A two-dimensional crystal of SnTaZrSe6 [Cm, no. 8] (layer number N = 1) was studied in TM (remark: doubtful), where its workfunction equals 5.26 eV. Within PBEsol+SOC, the (110) CsCl-type uranium monoantimonide surface (10.4 Å thick film) is found to have a surface energy per unit area of 0.95 J/m². AgZnCsS2 [Cmme, no. 67] was studied in r2SCAN meta-GGA, where its median photon energy hν for optical transitions equals 6.271 eV. Within DD-RSH-CAM, Ag4Cu4Ti2SeS7 [Cm] (far pair) is found to have a calculated widest gap in the density of states around EF of 2.914 eV and a calculated gap between the highest occupied and lowest unoccupied levels of 2.914 eV. The point defect P_O (site 1 of 2) in YLa3O6 [R-3, no. 148] (substituted fraction x = 1/24) was studied in r2SCAN+D3(BJ), where its substitutional energy equals 7.04 eV. Within HSE06 hybrid DFT, the (001) tetragonal yttrium orthoniobate surface (8.2 Å thick film) is found to have a calculated minimum direct band gap of 5.528 eV. In the lab, bulk YNbO4 (C2/c) shows an optical gap of 4.3 eV (luminescence excitation spectrum). Within r2SCAN meta-GGA, a neutral Pt vacancy in CaPt4Ag [F-43m] (24-atom cell) is found to have an average outward displacement of the defect's nearest neighbors of 0.013 Å and a largest host-atom relaxation distance of 0.068 Å. Ti2WSi2 [P4/mbm] was studied in DFT (PBEsol), where its DOS within ~0.2 eV of EF equals 0.403 states/eV per atom, its G_VRH equals 126.2 GPa, its aggregate Young's modulus Y (VRH) equals 310.8 GPa, its second-order elastic constant C11 equals 387.3 GPa, its second-order elastic constant C12 equals 141.3 GPa and its second-order elastic constant C13 equals 117.9 GPa. Within HISS, Lu6PS4 [Cmcm, no. 63] is found to have an atomic volume of 20.4 Å3/atom. Within OFR2, Ni9Si2Sb [P4/mmm, no. 123] (remark: doubtful: the average over energy may be far from the value at the Fermi level itself, and can even change the other way) is found to have a DOS within ~0.4 eV of EF of 0.614 states/eV per atom. Within TPSS, NiPO4 (nickel(III) phosphate) [I4_1md, no. 109] is found to have a highest spin moment of any atom of 0.879 μ_B. ZrBi3Ag3S8 [R-3m, no. 166] was studied in DFT (PBEsol), where its atomic volume equals 22.2 Å3/atom. Within DFT (PBEsol), P substituting for Ge (site 1 of 8) in SnGe8Si3 [P3m1] (1 in 32) (remark: doubtful: the moment doesn't fit the electron count, so bands are partly filled on this k-mesh) is found to have a calculated gap between the highest occupied and lowest unoccupied levels of 0.000 eV. Within HSE03, Cd4MgO5 [I4/mmm, no. 139] is found to have a calculated band gap Eg of 0.99 eV. Within r2SCAN+SOC, ZnCdTe2 [C2, no. 5] is found to have a calculated widest gap in the density of states around EF of 1.115 eV and a calculated gap between the highest occupied and lowest unoccupied levels of 1.115 eV. Within HSE12, the (001) AlMo3V3 surface [P-1, no. 2] (11.4 Å thick film) (remark: doubtful: it includes the strain energy of another functional's geometry) is found to have a surface energy per unit area of 2.80 J/m².